When the (001) facet of monoclinic IrCoSi₂ (iridium cobalt silicide) (P2₁) (film thickness 9.2 Å) is calculated with PET-OMat-S (machine-learned potential), the surface energy is 1.43 J/m2. When the (010) surface of Tl3AsSe2S (Cm) (14.4 Å film) is calculated with MS2 (remark: doubtful: it includes the strain energy of another functional's geometry), the surface energy is 0.24 J/m2.